C10H12N4O5S2Zn (C2/c) was studied in r2SCAN+rVV10, where its effective mass of electrons equals 3.10 m_0.